At the r2SCAN level, Ca$_2$IrPt$_3$Ge$_4$ (P-4m2) shows a nearest neighbours (Pt–Ge) of 2.46 Å, a nearest neighbours (Ir–Ge) of 2.51 Å and a nearest neighbours (Ca–Pt) of 3.19 Å. At the r2SCAN level, NiZn3 (Pm-3m) shows a nearest neighbours (Ni–Zn) of 2.61 Å.